{"formula": "clean (110) facet of W", "case": "reaction C4H7O* + H2 → butanal + H* at a full inhibitor layer of butanal (bound by butanal → C4H7O* + ½ H2; 4.0 per nm²), cell footprint 1.48 nm², gas pressure set to 10 Pa", "xc": "transition-state theory on rev-vdW-DF2//r2SCAN+rVV10", "remark": "r2SCAN+rVV10 missed its lab check on layers' densities and losses; a lower path may exist; the loss may only thin the layer; the saddle may be that of another motion", "log10 of the net rate per site in s⁻¹, ignoring competing reactions (150 °C)": -11.1, "log10 of the net rate per site in s⁻¹, ignoring competing reactions (250 °C)": -8.4, "log10 of the net rate per site in s⁻¹, ignoring competing reactions (350 °C)": -6.5, "log10 of the net rate per site in s⁻¹, ignoring competing reactions (450 °C)": -5.2}